DFT results

Compound & Symmetry & Theory & Unscreened free-carrier plasma energy ħω_p [eV] & Lowest bare plasma energy over all polarisations [eV] & Lowest bulk plasmon energy [eV] & Interband transition threshold [eV] & Optical transparency window width ΔE above the plasmon [eV] & Fraction of incident sunlight absorbed by an opaque specimen [%] \\
\hline
LaMg5Sb4 & P-3m1 & r2SCAN+rVV10 & 2.57 & 0.78 & 0.91 & 0.47 & 0.12 & 65 \\